Calculated properties

At the ωB97M-V//ωB97X-D3(BJ) level, the unimolecular gas-phase decomposition of InCl2(NiPr2) to InCl2 + NiPr2 (remark: not checked against measurements) shows a bond dissociation energy at 0 K of 2.45 eV.
According to B2GP-PLYP-D3(BJ)//ωB97X-D3(BJ), the gas-phase dissociation 4-CF3C6H4NH2 → C6H6N (SMILES Nc1cc[c]cc1) + CF3 (parent molecule: 4-(trifluoromethyl)aniline) (remark: not checked against measurements) has a bond dissociation energy at 0 K of 4.82 eV.
At the CCSD(T)//ωB97X-D3(BJ) level, IrFCl3 → IrCl3 + F (gas phase) (remark: not checked against measurements) shows a bond dissociation energy at 0 K of 3.10 eV.
At the PBE0-D3(BJ)//ωB97X-D3(BJ) level, MoOBr4 → MoBr4 + O (gas phase) (remark: not checked against measurements) shows a bond dissociation energy at 0 K of 4.37 eV.